Calculated properties

PBEsol gives monoclinic Ba$_{3}$Ag$_{2}$Au$_{2}$In$_{2}$ [Cm] a formation energy of -0.47 eV/atom. HSE06 predicts that a (010)-oriented surface of monoclinic Na$_{2}$HgF$_{4}$ [C2/m] (6.8 Å film) has an electron affinity of 3.58 eV. LDA predicts that monoclinic Cd$_{7}$ZnSe$_{5}$Te$_{3}$ [Pm] has a calculated gap between filled and empty levels of 0.195 eV. r2SCAN gives a La-for-Ca substitution (La$_{\mathrm{Ca}}$) (next to 8 Ge and 4 Pt) in hexagonal Ca$_{2}$PtGe$_{3}$ [P6/mmm] (1 in 8) a density of states within about 0.4 eV of the Fermi level of 0.270 states/eV per atom. HSE06 gives orthorhombic V$_{6}$Co$_{5}$Ir [Immm] a density of states within about 0.4 eV of the Fermi level of 0.329 states/eV per atom, a spin polarisation near the Fermi level of 67.10 % and a largest spin moment on one atom of 1.818 μB. PBEsol gives substitutional selenium on the boron site (3-fold site) in orthorhombic UFe2B6 [Immm] (site fraction 1/18) a density of states within about 0.4 eV of the Fermi level of 0.801 states/eV per atom, a spin polarisation near the Fermi level of 15.19 %, a net spin moment of the cell of 3.533 μB and a largest spin moment on one atom of 0.999 μB. PBEsol gives a vanadium-for-Ti substitution (site 2 of 2) in orthorhombic CaTi$_{3}$Bi$_{4}$ [Fmmm] (1 in 12) a density of states within about 0.4 eV of the Fermi level of 0.526 states/eV per atom. HSE06 predicts that a (001)-oriented surface of orthorhombic Nb$_{2}$Pt$_{3}$ [Immm] (7.1 Å film) (remark: doubtful: it includes the strain energy of another functional's geometry) has a surface energy of 2.74 J/m2.